the reaction Al(CH3)2(Cp)* → Al(CH3)(Cp)* + CH3* on Al/Cu-terminated η2-CuAl(001) (axes b < c < a) was studied in RPBE//rev-vdW-DF2, where its activation barrier from the adsorbed reactant equals 0.01 eV and its energy of the transition state relative to the gas-phase reactant equals -0.24 eV.